Simulation summary

am-In2O3, In atom (with a share of the trapped electrons; neighbours O at 2.14, 2.17, 2.24 and 2.24 Å; nearest metal In at 3.09 Å; 1.69 Å from the defect) at an O vacancy (charge 0; the missing O was bonded to 4 In; nearest metals In at 1.7 Å, In at 2.0 Å, In at 2.3 Å, In at 2.7 Å and In at 3.4 Å); r²SCAN (remark: such values missed their lab check, which had only other elements; a learned potential made the glass); ¹¹⁵In NMR quadrupolar coupling parameter C_Q: 140 MHz; EFG asymmetry parameter η: 0.43